Computed values

* Ge (germanium) (space group Fd-3m, No. 227), Se_Ge at the (111) extrinsic stacking fault, charge 0, relative to its site in the bulk: HSE06 on r2SCAN geometries (VASP) (remark: not checked against measurements; the reference site may not be converged) relative energy of the site with local cubic stacking at a distance of 1.2 Å from the middle of the fault -0.187 eV, relative energy of the site with local hexagonal stacking at a distance of 2.0 Å from the middle of the fault -0.141 eV
* SiC (silicon carbide) (space group P6<sub>3</sub>mc, No. 186), substitutional Bi on the Si site at the (6,2) double Shockley stacking fault on the (0001) plane, 4H polytype, Zhdanov numbers counted towards the Si face, charge +1, relative to its hexagonal site in the bulk on the polar fault's lower-energy side: r2SCAN (VASP) (remark: not checked against measurements; uncertain by about 0.01 eV from the potential step across the fault) E<sub>site</sub> (cubic stacking, 0.9 Å from the fault midplane toward the anion face) 0.137 eV, site energy ΔE in a cubic stacking environment, 1.6 Å from the centre of the planar defect towards the cation-terminated face 0.202 eV, E<sub>site</sub> (cubic stacking, 3.5 Å from the fault midplane toward the anion face) 0.070 eV, site energy ΔE in a cubic stacking environment, 4.1 Å from the centre of the planar defect towards the cation-terminated face 0.278 eV, site energy ΔE in a cubic stacking environment, 14.2 Å from the centre of the planar defect towards the cation-terminated face 0.344 eV
* GaAs (gallium arsenide) (space group F-43m, No. 216), substitutional Ge on the As sublattice at an anti-phase boundary on (110), after sliding sideways from the ideal structure, charge -1, relative to its site in the bulk: HSE06 on r2SCAN geometries (VASP) (remark: not checked against measurements) site energy ΔE with a coordination shell of 1 As and 3 Ga, 1.1 Å from the central plane of the planar defect -0.364 eV, site energy at 3.0 Å from the fault center with 4 Ga neighbors 0.052 eV
* InSb (indium antimonide) (space group F-43m, No. 216), Se_Sb at the ISF on the (111) plane, charge +1, relative to its site in the bulk on the polar fault's lower-energy side: HSE06 on r2SCAN geometries (VASP) (remark: not checked against measurements; uncertain by about 0.005 eV from the potential step across the fault) E<sub>site</sub> (hexagonal stacking, 0.5 Å from the fault midplane toward the anion face) -0.016 eV, relative energy of the site with local hexagonal stacking 3.3 Å from the fault midplane on the cation-face side -0.008 eV
* GaP (gallium phosphide) (space group F-43m, No. 216), B_Ga at the ISF on the (111) plane, charge 0, relative to its site in the bulk: HSE06 on r2SCAN geometries (VASP) (remark: not checked against measurements) relative energy of the site with local hexagonal stacking 0.4 Å from the fault midplane on the cation-face side 0.044 eV, E<sub>site</sub> (hexagonal stacking, 2.8 Å from the fault midplane toward the anion face) 0.063 eV, site energy ΔE in a cubic stacking environment, 3.6 Å from the centre of the planar defect towards the cation-terminated face -0.008 eV
* Al (aluminum) (space group Fm-3m, No. 225), Zr solute atom at an Al lattice site, coherent TB on (111),, relative to its site in the bulk: RPBE on rescaled r2SCAN geometries (VASP) (remark: not checked against measurements; the reference site may not be converged) relative energy of the site with local hexagonal stacking at a distance of 0.0 Å from the middle of the fault -0.058 eV, relative energy of the site with local cubic stacking at a distance of 2.3 Å from the middle of the fault 0.025 eV
* AlN (space group F-43m), Zr on Al's site at the intrinsic stacking fault on (111), charge +1, relative to its site in the bulk on the polar fault's lower-energy side: r2SCAN (VASP) (remark: not checked against measurements; uncertain by about 0.02 eV from the potential step across the fault) relative energy of the site with local hexagonal stacking 0.3 Å from the fault midplane on the cation-face side 0.188 eV, E<sub>site</sub> (hexagonal stacking, 2.2 Å from the fault midplane toward the anion face) 0.492 eV, site energy ΔE in a cubic stacking environment, 2.8 Å from the centre of the planar defect towards the cation-terminated face -0.063 eV, E<sub>site</sub> (cubic stacking, 4.7 Å from the fault midplane toward the anion face) 0.508 eV, E<sub>site</sub> (cubic stacking, 12.3 Å from the fault midplane toward the anion face) 0.516 eV
* InAs (indium arsenide) (space group F-43m, No. 216), As_In at the ISF on the (111) plane, charge 0, relative to its site in the bulk: r2SCAN (VASP) (remark: not checked against measurements) relative energy of the site with local hexagonal stacking 0.4 Å from the fault midplane on the cation-face side -0.052 eV, E<sub>site</sub> (hexagonal stacking, 3.1 Å from the fault midplane toward the anion face) -0.007 eV, site energy ΔE in a cubic stacking environment, 4.0 Å from the centre of the planar defect towards the cation-terminated face -0.036 eV, site energy ΔE in a cubic stacking environment, 11.1 Å from the centre of the planar defect towards the cation-terminated face -0.002 eV
* Si (silicon) (space group Fd-3m, No. 227), In solute atom at an Si lattice site, coherent TB on (111),, charge 0, with its carrier, as in a heavily doped crystal, relative to its site in the bulk: HSE06 on r2SCAN geometries (VASP) (remark: not checked against measurements; the cell has little or no gap) relative energy of the site with local hexagonal stacking at a distance of 1.2 Å from the middle of the fault -0.108 eV, relative energy of the site with local cubic stacking at a distance of 2.0 Å from the middle of the fault -0.077 eV
* InP (indium phosphide) (space group F-43m, No. 216), Se solute atom at an P lattice site, coherent TB on (111),, a rotation twin, charge +1, relative to its site in the bulk on the polar fault's lower-energy side: r2SCAN (VASP) (remark: not checked against measurements; uncertain by about 0.005 eV from the potential step across the fault) relative energy of the site with local hexagonal stacking 1.3 Å from the fault midplane on the cation-face side -0.009 eV, E<sub>site</sub> (cubic stacking, 2.1 Å from the fault midplane toward the anion face) 0.014 eV, site energy ΔE in a cubic stacking environment, 4.7 Å from the centre of the planar defect towards the cation-terminated face 0.000 eV, E<sub>site</sub> (cubic stacking, 5.6 Å from the fault midplane toward the anion face) 0.015 eV
* Ag (silver) (space group Fm-3m, No. 225), Pb_Ag at the ISF on the (111) plane, relative to its site in the bulk: RPBE on rescaled r2SCAN geometries (VASP) (remark: not checked against measurements) relative energy of the site with local hexagonal stacking at a distance of 1.2 Å from the middle of the fault -0.021 eV, relative energy of the site with local cubic stacking at a distance of 3.6 Å from the middle of the fault -0.003 eV
* Ru (ruthenium) (space group Fm-3m, No. 225), Li_Ru at the ISF on the (111) plane, relative to its site in the bulk: PBEsol on rescaled r2SCAN geometries (VASP) (remark: not checked against measurements) relative energy of the site with local hexagonal stacking at a distance of 1.1 Å from the middle of the fault 0.172 eV, relative energy of the site with local cubic stacking at a distance of 3.2 Å from the middle of the fault -0.001 eV, relative energy of the site with local cubic stacking at a distance of 5.4 Å from the middle of the fault -0.099 eV